Calculated properties

Calculations on BiCl5 [P63/mmc] with LDA (remark: doubtful: the gap is so narrow that the bands may be crossed or inverted) yield a theoretical smallest direct gap of 0.093 eV.

With PBEsol+DMFT, we obtain for rhombohedral Ni<sub>2</sub>AuSn<sub>4</sub> [R-3m] (+2.4% (11-20) biaxial strain) a theoretical band gap of 0.00 eV.

Calculations on triclinic CuAgSb<sub>2</sub>O<sub>4</sub> [P1] with MACE-MPA-0 (machine-learned potential) yield a volume of 17.4 Å³ per atom.

Calculations on tetragonal Pb<sub>6</sub>CdS<sub>7</sub> [I4/mmm] with r2SCAN yield a hole mass (harmonic mean over directions) of 0.246 m_e.

With r2SCAN+rVV10, we obtain for Mo2STe3 [Pm] a density of 6.895 g/cm³, a mean distance to the nearest neighbour of 2.585 Å, a lattice constant a of 6.299 Å, a lattice constant b of 3.378 Å, a lattice constant c of 6.867 Å and a β of the conventional cell of 90.87 °.

Calculations on tetragonal SmNiSi [I4<sub>1</sub>md] with HISS yield a density of states within about 0.2 eV of the Fermi level of 0.482 states/eV per atom, a spin polarisation near the Fermi level of 9.04 % and a largest spin moment on one atom of 5.063 μB.

Calculations on SrPd2AsP3 [Imm2] (-1.6% biaxial strain in the (010) plane) with PBEsol+DMFT yield a largest lasting moment of a d shell in the paramagnet of 0.017 μB, a largest instantaneous moment of a d shell of 0.713 μB and a mass enhancement of the quasiparticles of 1.018.

With N12, we obtain for MgFeRh4Al2 [P4/mmm] a net magnetic moment of 0.54 μB per atom.

Calculations on monoclinic Ag<sub>2</sub>CdGeS<sub>3</sub>Te [Pm] with PET-OMAD-S (machine-learned potential) yield a volume of 24.3 Å³ per atom.

With PBEsol, we obtain for triclinic TeSe<sub>3</sub>O [P1] (at 4 gigapascals) a volume of 20.9 Å³ per atom.

With rVV10, we obtain for monoclinic C<sub>8</sub>H<sub>10</sub>N<sub>2</sub> [P2<sub>1</sub>/c] a hole mass (harmonic mean over directions) of 1.662 m_e.

With SevenNet-0 (machine-learned potential), we obtain for orthorhombic RbKMg<sub>2</sub>BiSb [Aem2] a transverse speed of sound in a polycrystal of 1.539 km/s and an elastic Debye temperature of 154.9 K.

Calculations on hexagonal La<sub>2</sub>PdCuGe<sub>2</sub> [P-6m2] with PET-OMat-S (machine-learned potential) yield an elastic constant C44 of 26.86 GPa, a Poisson's ratio (Hill average) of 0.348, a longitudinal speed of sound in a polycrystal of 3.897 km/s, a transverse speed of sound in a polycrystal of 1.883 km/s and an elastic Debye temperature of 222.4 K.

With TM, we obtain for monoclinic PtCoAl [C2/m] a theoretical band gap of 0.00 eV.

With rSCAN, we obtain for tetragonal CoAg<sub>2</sub>Cu [P4/mmm] (constrained to the CoPt<sub>2</sub>Cu lattice) a net magnetic moment of 0.46 μB per atom.

With PBEsol, we obtain for monoclinic TiZrW<sub>2</sub>C<sub>4</sub> [P2/m] a volume of 10.7 Å³ per atom.